Calculated properties

HfZr$_3$O$_8$ (I$\bar{4}$2m, #121), P = 3 GPa / DFT-PBEsol / relative volume change -1.526 %
magnesium titanate (P4mm, #99), P = 15 GPa / DFT (LDA) / relative volume change -11.62 %
SrZrRu$_6$Si$_4$ (P6/mmm, #191), P = 8 GPa / DFT-PBEsol / relative volume change -3.715 %
hexagonal Ni2In (P63/mmc), at 3 GPa / DFT-r2SCAN / relative volume change -1.823 %
AlInAs2 (P-3m1), at 3 GPa / rVV10 / relative volume change -6.439 %
RuCoSi$_4$ (R$\bar{3}$m, #166), P = 6 GPa / DFT-r2SCAN / relative volume change -2.920 %
MgZn$_2$O$_3$ (P$\bar{3}$m1, #164), P = 3 GPa / DFT-PBE / relative volume change -1.778 %
SrSnTi2Se6 (P4/mmm), at 3 GPa / DFT-PBE / relative volume change -4.226 %